With GGA-PBEsol, we obtain for HfTa2Ge2Si4 in C222 a volume per atom of 15 Å³ per atom. With GGA-PBEsol, we obtain for Ca2MgRh2 in Immm a volume per atom of 21 Å³ per atom. Calculations on TiNb2Rh3 in P4/mmm with r2SCAN+rVV10 yield a volume per atom of 15 Å³ per atom. With EAM (force field), we obtain for Au6Pd in P4/mmm a volume per atom of 18 Å³ per atom. With r²SCAN, we obtain for KNa2PO3S in Cm ((001) plane strained biaxially by -1.5%) a volume per atom of 16 Å³ per atom. With rev-vdW-DF2, we obtain for TaHfInC in P-3m1 a volume per atom of 16 Å³ per atom. With GGA-PBEsol, we obtain for W2VC3 in Cm a volume per atom of 10 Å³ per atom. With HISS, we obtain for MgZr3N in Pmmm (ε_[100] = -3.6%, uniaxial) a volume per atom of 19 Å³ per atom.